Crystal; Space group; Case; Functional; Remark; Ionization potential [eV]; measured
chalcopyrite Ga0.5Al0.5As; I-42d, No. 122; (101) face, top layer a half-occupied layer of As, then Ga, As and Al, from the bulk band edges; r²SCAN; -; 5.18; -
minrecordite (CaZn(CO3)2); -; (0001) face, top layer a half-occupied layer of Zn, then CO3, from the bulk band edges; HSE06; -; 7.53; -
AlVMoO7; Pnma; (410) surface, ending in O over O and 2 O, from the bulk band edges; r²SCAN; -; 8.25; -
CaMgP2O7 (calcium magnesium pyrophosphate); P-1, No. 2; (101) face, top layer 2 O, then Mg, from the bulk band edges; r²SCAN; -; 7.85; -
hexagonal perovskite Ba5Nb4O15; -; (0001) face, top layer Ba, then 3 O, from the bulk band edges; r²SCAN; -; 5.18; -
Ca2AgFeO3Se; P4/nmm; (102) surface, ending in half a plane of O over Fe, half a plane of O and Ca, from the bulk band edges; HSE06; -; 4.69; -
perovskite potassium nickel trifluoride; Pm-3m, No. 221; (210) face, top layer KF, then NiF2, from the bulk band edges; r2SCAN+U; -; 6.41; -
Cu1 Ni1 O2; C2/m, No. 12; (100) face, top layer O, then CuNi, from the bulk band edges; HSE06; -; 5.79; -
roquesite (copper indium sulfide); -; (001) face, top layer a half-occupied layer of CuIn, then 2 S, from the bulk band edges; r²SCAN; -; 4.36; CuInS2 (I-42d): ionisation energy 5.05 eV
Er6CoBr10; P-1; (011) surface, ending in Br over Br (out of ErBr), Br, Er (out of ErBr), Er and ErBr, from the bulk band edges; r2SCAN+rVV10; 4f levels left out; 4.10; -
SmFe3(BO3)4; R32; (11-23) surface, ending in O over 2 O and B, from the bulk band edges; HSE06; 4f levels left out; 7.69; -
BiTaO4; P-1; (01-1) surface, ending in O over O and TaO, from the bulk band edges; r²SCAN; -; 6.98; -
Bi1 O8 Sc1 V2; P-3m1, No. 164; (11-20) face, top layer 2 O, then BiScV2O4, from the bulk band edges; r²SCAN; -; 8.16; -
anti-Ruddlesden–Popper Ba4As2O; I4/mmm; (101) surface, ending in BaO over Ba, from the bulk band edges; r2SCAN+rVV10; -; 2.13; -
K6Co2O5; P42/mnm; (110) surface, ending in K over CoO2, from the bulk band edges; r2SCAN+U; The ionisation energy lies outside the usual range, so it may be wrong; 1.67; -
BaSb2F12 (barium hexafluoroantimonate); P-1, No. 2; (1-11) face, top layer F, then F and F, from the bulk band edges; HSE06; -; 11.74; -
Cu2In2Te3S; C2; (110) surface, ending in Te over In, from the bulk band edges; HSE06; -; 5.25; -
Al1 Cr5 Se8; F-43m, No. 216; (311) face, top layer Se (out of 3 Se), then Se, Al, 2 Cr (out of 3 Cr) and Cr, from the bulk band edges; HSE06; -; 5.48; -
CaCl2 (calcium chloride); P42/mnm, No. 136; (100) face, top layer Cl, then Ca, from the bulk band edges; r2SCAN+rVV10; -; 8.26; -
Al1 Cu2 In1 Te4; I-4, No. 82; (110) face, top layer CuInTe2, then Te, from the bulk band edges; r2SCAN+rVV10; -; 4.87; -
ZnScInS4; Imma; (011) surface, ending in half a plane of In over Zn, from the bulk band edges; r²SCAN; -; 5.55; -
As6 Ca5 Sn2; Pbam, No. 55; (110) face, top layer Ca, then As, Ca and SnAs2, from the bulk band edges; r2SCAN+rVV10; -; 2.25; -
Ba3 S2 Te1; P-3m1, No. 164; (10-10) face, top layer Ba (out of BaS), then S (out of BaS) and BaTe, from the bulk band edges; r2SCAN+rVV10; -; 2.48; -
SrAlO(BO3); Pccn; (110) surface, ending in O over O, from the bulk band edges; r²SCAN; -; 7.42; -
Se2O5; P21/c; (10-1) surface, ending in half a plane of O over O, O, SeO, half a plane of O and Se, from the bulk band edges; HSE06; -; 9.50; -
LaSF (lanthanum fluorosulfide); P4/nmm, No. 129; (100) face, top layer a half-occupied layer of LaSF, then LaSF, from the bulk band edges; HSE06; -; 6.07; -
B2 O6 Sr1 Zr1; R-3, No. 148; (0001) face, top layer a half-occupied layer of Sr, then BO3, from the bulk band edges; HSE06; -; 5.86; -
O12 P2 Se1 Zr2; Cc, No. 9; (001) face, top layer O, then Zr, from the bulk band edges; r²SCAN; -; 8.25; -
BaZrGeO5; C2/c; (130) surface, ending in 2 O over O, from the bulk band edges; r²SCAN; -; 6.70; -
As2 Ru3 Ti2; R3m, No. 160; (01-12) face, top layer a half-occupied layer of Ru, then 2 Ti, from the bulk band edges; HSE06; -; 3.79; -
Ba1 Bi1 La1 O6 Sr1; P-1, No. 2; (010) face, top layer O, then O and O, from the bulk band edges; r²SCAN; -; 5.86; -
TbPS4 (terbium thiophosphate); I41/acd, No. 142; (213) face, top layer S (out of PS), then 2 S (out of Tb2S2), S, 2 S, 2 Tb (out of Tb2S2), P (out of PS) and P3S3, from the bulk band edges; r²SCAN; 4f levels left out; 6.73; -